Computed values

We ran r2SCAN+rVV10 on IrAsS4 (C2/m, #12) and found that its exfoliation energy is 20.4 meV/Å², its exfoliation energy is 71 meV/atom and its layer ionisation energy is 6.17 eV.
When TlPH2Se2 (C2/m, #12) is calculated with r2SCAN+rVV10, the exfoliation energy is 18.2 meV/Å², the exfoliation energy is 71 meV/atom, the exfoliation energy without relaxing the layer is 22.6 meV/Å² and the layer ionisation energy is 5.59 eV.
When In4SeS3 (Pmn21, #31) is calculated with r2SCAN+rVV10, the exfoliation energy is 11.9 meV/Å², the exfoliation energy is 37 meV/atom, the exfoliation energy from a better stacking is 23.9 meV/Å², the layer ionisation energy is 5.53 eV and the layer electron affinity is 3.78 eV.
When scandium iodide (ScI3) (R-3, #148) is calculated with r2SCAN+rVV10, the exfoliation energy is 12.6 meV/Å², the exfoliation energy is 70 meV/atom and the layer ionisation energy is 6.52 eV.
When TiSeS (P3m1, #156) is calculated with r2SCAN+rVV10, the exfoliation energy is 21.2 meV/Å², the exfoliation energy is 74 meV/atom, the layer states at Fermi level is 0.13 per eV per atom, the layer band overlap is 0.06 eV and the layer step in vacuum level is 0.02 eV.
We ran r2SCAN+rVV10 on LaHIBr (R3m) and found that its exfoliation energy is 13.0 meV/Å², its exfoliation energy is 49 meV/atom and its layer step in vacuum level is 0.06 eV.
When Ca4S3 (R-3m, #166) is calculated with r2SCAN+rVV10, the exfoliation energy is 99.1 meV/Å², the exfoliation energy is 195 meV/atom, the layer states at Fermi level is 0.49 per eV per atom, the layer work function is 3.90 eV and the layer thickness between outermost nuclei is 9.93 Å.
When Ba4PtCu (P2/m) is calculated with r2SCAN+rVV10, the exfoliation energy is 30.7 meV/Å², the exfoliation energy is 188 meV/atom, the layer states at Fermi level is 0.82 per eV per atom, the layer work function is 2.55 eV and the layer thickness between outermost nuclei is 3.32 Å.
We ran r2SCAN+rVV10 on ErAgP2Se6 (P-31c) (remark: 4f levels left out) and found that its exfoliation energy is 16.5 meV/Å², its exfoliation energy is 62 meV/atom, its layer ionisation energy is 6.00 eV and its layer electron affinity is 3.96 eV.
When UH8C14O6 (C2/m, #12) is calculated with r2SCAN+rVV10, the exfoliation energy is 13.0 meV/Å², the exfoliation energy is 34 meV/atom, the layer ionisation energy is 6.64 eV and the layer electron affinity is 4.35 eV.
When ZrS2Cl2 (C2/m, #12) is calculated with r2SCAN+rVV10, the exfoliation energy is 14.3 meV/Å², the exfoliation energy is 54 meV/atom, the layer ionisation energy is 6.48 eV and the layer electron affinity is 4.55 eV.
When Sr2CuGa (R3m, #160) is calculated with r2SCAN+rVV10, the exfoliation energy is 36.0 meV/Å², the exfoliation energy is 149 meV/atom, the layer states at Fermi level is 0.34 per eV per atom, the layer work function is 2.61 eV and the layer thickness between outermost nuclei is 3.86 Å.
When CuSe2Br (P21/c, #14) is calculated with r2SCAN+rVV10, the exfoliation energy is 17.6 meV/Å², the exfoliation energy is 83 meV/atom, the layer ionisation energy is 5.67 eV and the layer electron affinity is 4.70 eV.
When Hf3Te2 (I4/mmm, #139) is calculated with r2SCAN+rVV10, the exfoliation energy is 28.0 meV/Å², the exfoliation energy is 76 meV/atom, the layer states at Fermi level is 0.36 per eV per atom, the layer work function is 4.08 eV and the layer thickness between outermost nuclei is 6.05 Å.
We ran r2SCAN+rVV10 on NiCoMnTe3 (P21/m, #11) and found that its exfoliation energy is 23.5 meV/Å², its exfoliation energy is 79 meV/atom, its layer states at Fermi level is 0.29 per eV per atom, its layer work function is 4.82 eV and its layer net moment is 0.99 μB per formula unit.
When Mn3PtO8 (R-3m, #166) is calculated with r2SCAN+U+rVV10, the exfoliation energy is 22.8 meV/Å², the exfoliation energy is 57 meV/atom and the layer ionisation energy is 8.05 eV.
When Ga2Nb3S6 (R32, #155) is calculated with r2SCAN+rVV10, the exfoliation energy is 22.9 meV/Å², the exfoliation energy is 60 meV/atom, the layer states at Fermi level is 0.24 per eV per atom, the layer work function is 4.76 eV and the layer thickness between outermost nuclei is 6.59 Å.
We ran r2SCAN+rVV10 on Sn2TeSe6 (C2/m) and found that its exfoliation energy is 17.4 meV/Å², its exfoliation energy is 75 meV/atom and its layer ionisation energy is 5.81 eV.
We ran r2SCAN+rVV10 on CoNbTe2 (P3m1) and found that its exfoliation energy is 25.7 meV/Å², its exfoliation energy is 89 meV/atom, its layer step in vacuum level is 0.57 eV, its layer thickness between outermost nuclei is 3.68 Å and its layer strain when freed is 0.2 %.
We ran r2SCAN+rVV10 on SrMgSbBr (R-3m, #166) and found that its exfoliation energy is 13.7 meV/Å², its exfoliation energy is 33 meV/atom and its layer ionisation energy is 5.11 eV.
When Te2SeO7 (Pmn21) is calculated with r2SCAN+rVV10, the exfoliation energy is 42.4 meV/Å², the exfoliation energy is 87 meV/atom and the exfoliation energy without relaxing the layer is 57.1 meV/Å².
When Sr2IrSi (R3m) is calculated with r2SCAN+rVV10, the exfoliation energy is 52.1 meV/Å², the exfoliation energy is 194 meV/atom, the layer states at Fermi level is 0.83 per eV per atom, the layer work function is 3.15 eV and the layer net moment is 0.50 μB per formula unit.
We ran r2SCAN+rVV10 on Cr3RhTe8 (R-3m, #166) and found that its exfoliation energy is 23.5 meV/Å², its exfoliation energy is 96 meV/atom, its exfoliation energy from a better stacking is 26.9 meV/Å², its layer states at Fermi level is 0.48 per eV per atom and its layer work function is 5.40 eV.
We ran r2SCAN+rVV10 on LiRuCl2F4 (P-421m) and found that its exfoliation energy is 16.4 meV/Å², its exfoliation energy is 24 meV/atom, its exfoliation energy from a better stacking is 17.0 meV/Å² and its layer ionisation energy is 7.71 eV.